Simulation summary

At the r²SCAN level, hexagonal Cu3GeMn2 in P63/mmc shows a shear modulus of 67.2 GPa, an elastic modulus (E) of 170 GPa, a Poisson's ratio of 0.27, a density ρ of 7.71 g/cc, a hydrostatic bulk modulus of 122 GPa and a universal anisotropy index A^U of 0.05.
According to r²SCAN+rVV10, rhombohedral Se3Y4 in R-3m has a shear modulus of 35.8 GPa, an elastic modulus (E) of 92.2 GPa, a Poisson's ratio of 0.29, a density ρ of 5.51 g/cc, a hydrostatic bulk modulus of 72.8 GPa and a universal anisotropy index A^U of 0.18.
According to r²SCAN, LaTiTaO6 in C2 has a shear modulus of 56.3 GPa, an elastic modulus (E) of 147 GPa, a Poisson's ratio of 0.31, a density ρ of 6.49 g/cc, a hydrostatic bulk modulus of 118 GPa and a universal anisotropy index A^U of 0.91.
According to r²SCAN, Li3CaMnN3 in R-3 has a shear modulus of 71.3 GPa, an elastic modulus (E) of 171 GPa, a Poisson's ratio of 0.20, a density ρ of 3.04 g/cc, a hydrostatic bulk modulus of 92.7 GPa and a universal anisotropy index A^U of 0.10.